Simulation summary

Within RPBE, antifluorite sodium monosulfide (Fm-3m, No. 225) (-1.6% biaxial strain in the (001) plane) (remark: without LO-TO splitting) is found to have a highest optical phonon frequency at Γ of 199 cm⁻¹.